Q: What does SG4 give for Co3NiIn12 (Amm2)?
A: The calculated bandgap is 0.00 eV.

Q: What does DFT-LDA give for Ti2MnIn (P4/mmm) (at 8 gigapascals)?
A: The calculated bandgap is 0.00 eV.

Q: What does vdW-DF3-opt2 give for Na4CsH5 (R-3m)?
A: The calculated bandgap is 2.05 eV.

Q: What does mBJ give for Cs2Cu2Cd2Se3S (Cm) (+0.75% [100] uniaxial strain)?
A: The calculated bandgap is 2.31 eV.

Q: What does AM05 give for Cd8SSe7 (P3m1)?
A: The calculated bandgap is 0.74 eV.

Q: What does GGA-PBEsol give for RhPt2NiAl4 (Cmmm)?
A: The calculated bandgap is 0.00 eV.

Q: What does HSE06 hybrid DFT give for Cu2HgGeSeTe3 (Cm) (-2.4% biaxial strain in the (001) plane) (remark: doubtful)?
A: The calculated bandgap is 0.30 eV.

Q: What does HISS give for Ru2Mn (P-3m1) (lattice fixed to that of Fe2Mn)?
A: The calculated bandgap is 0.00 eV.